Calculated properties

r2SCAN gives Pt3AuB4 (C222, #21) a mean Au–neighbor distance (4 nearest neighbors) of 2.258 angstrom. HSE03 gives Zr2BTe (P6_3/mmc, #194) a density of states within about 0.4 eV of the Fermi energy of 0.380 states/eV per atom. r2SCAN gives a thin film exposing the (010) face of Au6Ag5Sn (film thickness ca. 9 Å, Miller–Bravais indices {11-20} in the hexagonal parent, Li substitution at the outermost Ag positions) a work function φ of 3.72 eV. r2SCAN+D4 gives the (001) surface plane of Cu2In (Cmcm, #63) (10.7 Å thick film) a density of states within about 0.2 eV of the Fermi energy of 0.316 states/eV per atom. HSE06 predicts that a cadmium dopant on a gold site (Cd_Au) in LaAuCu4 (F-43m, #216) (1/4 substitution) has a density of states within about 0.4 eV of the Fermi energy of 0.347 states/eV per atom. HSE06+D3 gives NaTaOCl4 (C2/m, #12) a theoretical lowest direct bandgap of 4.256 eV. PBEsol+SOC predicts that a neutral Nb vacancy in LaNbO4 (P2/c) (24-atom cell) has a total spin moment per cell of 4.985 Bohr magnetons, a maximum atom-resolved spin moment of 0.710 Bohr magnetons and a maximum absolute site-resolved orbital moment m_orb of 0.003 Bohr magnetons. HSE06 gives neutral boron in an interstitial position (B_i) in Sr2Ir3CuGa4 (P-4m2, #115) (30 atoms per supercell) a density of states within about 0.4 eV of the Fermi energy of 0.368 states/eV per atom. vdW-DF-C09 predicts that CuAuAg3 (C2/c, #15) (remark: doubtful: it includes the strain energy of another functional's geometry) has an energy of mixing ΔE_mix (reference states: Au2Ag3 and Cu2Ag3, both in space group Immm) of 2.514 meV/atom. PET-MAD-S 1.6 (machine-learned potential) gives the (11-20) surface of V2AlC (R3m) (5.8 Å film) an E_surf of 2.96 J/m2. PBEsol gives a thin film exposing the (100) face of nickel disulfide (approx. thickness 9 Å, Se instead of the outermost S) a theoretical VBM–CBM gap of 0.00 eV. HISS gives Hf2AgS4 (Fd-3m, #227) an isotropic Poisson ratio (VRH) of 0.381. HSE06 gives a thin film exposing the (111) face of Y2FeGa6 (ca. 15 Å thick, in the ordered crystal's own setting) (remark: doubtful) a work function φ of 4.30 eV. HSE06 gives the (010) surface plane of Ti3C2O (C2/m, #12) (4.5 Å thick film) a density of states within about 0.2 eV of the Fermi energy of 0.223 states/eV per atom. PBEsol gives the (11-20) surface plane of iron(II) carbodiimide (P6_3/mmc, #194) (7.6 Å thick film) (remark: not the ground state) a mean nearest-neighbour (NN) spacing of 1.427 angstrom, a slab thickness between the outermost nuclei of 6.199 angstrom and a smallest interatomic separation of 1.228 angstrom. PBEsol gives Zr4CuGa (P4/mcc) a formation energy of -0.30 eV/atom.